Calculated properties

The reaction Si2H5* → SiH* + SiH4(g) (elimination from an adsorbed fragment; the group's SiH3 leaves with one of its own H atoms) at two bonded surface atoms (Si-Si2H5 and Si-H) on Si(110) with H termination away from the reaction site (A = 1.25 nm² per surface cell) was studied in ωB97M-V//r2SCAN+rVV10 (remark: not checked against measurements; no saddle was found), where its activation barrier equals 2.22 eV.

The reaction O-[C4H12NSi]* + MoOCl4 → O-MoCl4(O[C4H12NSi])* at a full inhibitor layer of bis(dimethylamino)dimethylsilane (bound by SiMe2(NMe2)2 + H* → SiC4H12N* + C2H7N; 2.1 per nm²), less one molecule per cell, on a-SiO2 slab with 4.1 surface OH per nm² (A = 1.45 nm² per cell) was studied in rev-vdW-DF2//r2SCAN+rVV10 (remark: not checked against measurements; one patch of a glass that a learned potential made; the adsorbed precursor is ionized, so this holds only at about one per cell; the reference layer relaxed to a lower form; the slab has a lower form), where its activation barrier (from the adsorbed state) equals 2.23 eV.